DFT results

## amorphous In-Zn oxide (In:Zn = 2:1), In atom (bonded to 5 O; 2.38 Å from the defect) at interstitial H (charge -1; as a hydroxyl; nearest metals In at 2.4 Å, In at 2.7 Å, In at 2.7 Å, In at 3.3 Å and In at 3.4 Å)
LAK on r2SCAN geometries results
remark: such values missed their lab check, which had only other elements; a learned potential made the glass; it may ionize in a larger cell; metals trap two of the electrons, and in HSE06 such forms are almost never as stable as charge +1; the sign means little, as η is near 1
quadrupole coupling C_Q of ¹¹⁵In: 253 MHz

## a-InGaZnO (In:Ga:Zn = 4:2:3), In atom (bonded to 6 O; 3.83 Å from the defect) at an O vacancy with one H 2.8 Å away (charge -1; as H on metal; the missing O was bonded to 3 In; the metals nearest to the vacant site are In at 1.9 Å, In at 2.0 Å, In at 2.5 Å, In at 3.1 Å and In at 3.2 Å)
r²SCAN results
remark: such values missed their lab check, which had only other elements; a learned potential made the glass; metals trap two of the electrons, and in HSE06 such forms are almost never as stable as charge +1
quadrupole coupling C_Q of ¹¹⁵In: -284 MHz
field-gradient asymmetry η: 0.69

## non-crystalline In-Zn oxide of metal composition In:Zn = 5:1, In atom (bonded to 5 O at 2.06 to 2.23 Å), defect-free, quenched sample 7
r²SCAN results
remark: such values missed their lab check, which had only other elements; a learned potential made the glass
quadrupole coupling C_Q of ¹¹⁵In: 182 MHz
field-gradient asymmetry η: 0.19

## non-crystalline In-Ga oxide of metal composition In:Ga = 2:1, In atom (bonded to 5 O; to 6 O without the defect; 2.60 Å from the defect) at an O vacancy holding one H (charge -1; as H on metal; the missing O was bonded to 2 In and 1 Ga; nearest metals Ga at 1.5 Å, In at 2.0 Å, In at 2.6 Å, In at 3.2 Å and Ga at 3.2 Å)
LAK on r2SCAN geometries results
remark: such values missed their lab check, which had only other elements; a learned potential made the glass; it may ionize in a larger cell; metals trap two of the electrons, and in HSE06 such forms are almost never as stable as charge +1; the sign means little, as η is near 1
quadrupole coupling C_Q of ¹¹⁵In: -174 MHz

## a-InGaZnO (In:Ga:Zn = 3:2:1), In atom (bonded to 6 O at 2.05 to 2.55 Å), defect-free, quenched sample 6
HSE06 on r2SCAN geometries results
remark: such values missed their lab check, which had only other elements; a learned potential made the glass; the sign means little, as η is near 1
quadrupole coupling C_Q of ¹¹⁵In: -294 MHz

## non-crystalline In-Ga oxide of metal composition In:Ga = 3:1, In atom (bonded to 5 O; 3.75 Å from the defect) at interstitial H (charge -1; as a hydroxyl; nearest metals Ga at 2.7 Å, Ga at 2.7 Å, In at 2.8 Å, In at 2.8 Å and Ga at 3.2 Å)
LAK on r2SCAN geometries results
remark: such values missed their lab check, which had only other elements; a learned potential made the glass; metals trap two of the electrons, and in HSE06 such forms are almost never as stable as charge +1; includes a lasting rearrangement of the glass; the sign means little, as η is near 1
quadrupole coupling C_Q of ¹¹⁵In: 273 MHz

## a-InGaZnO (In:Ga:Zn = 10:1:1), In atom (bonded to 5 O; 2.84 Å from the defect) at interstitial H (charge +1; as a hydroxyl; nearest metals In at 2.5 Å, In at 2.6 Å, In at 2.6 Å, In at 2.8 Å and In at 3.1 Å)
r²SCAN results
remark: such values missed their lab check, which had only other elements; a learned potential made the glass; includes a lasting rearrangement of the glass
quadrupole coupling C_Q of ¹¹⁵In: 108 MHz
field-gradient asymmetry η: 0.60

## a-InGaZnO (In:Ga:Zn = 2:1:2), In atom (bonded to 6 O; 3.96 Å from the defect) at two interstitial H from a split H2 (charge 0; as one H on metal and a hydroxyl; the metals nearest to either H are Zn at 1.6 Å, In at 2.7 Å, In at 2.8 Å, Zn at 2.8 Å and In at 3.1 Å)
r²SCAN results
remark: such values missed their lab check, which had only other elements; a learned potential made the glass
quadrupole coupling C_Q of ¹¹⁵In: -166 MHz
field-gradient asymmetry η: 0.24